DFT results

With GGA-PBEsol, we obtain for orthorhombic AgH4K2Tl (space group Imm2, orthorhombic) a calculated Eg of 1.24 eV.
Calculations on Pb4Cd2Te3Se3 (space group C2) with DSH+SOC yield a calculated Eg of 0.49 eV.